First-principles data

YIn₃As₂Br₆ in Fmmm
functional: MACE-MPA-0 (machine-learned potential)
remark: doubtful: the cell and its end members may not have kept one structure
mixing energy relative to Y₂AsBr₃ and In₂AsBr₃ in the P4/mmm structure: -7.729 meV/atom

Y₃InAs₂Br₆ in Fmmm
functional: MACE-MPA-0 (machine-learned potential)
remark: doubtful: the cell and its end members may not have kept one structure
mixing energy relative to Y₂AsBr₃ and In₂AsBr₃ in the P4/mmm structure: -13.72 meV/atom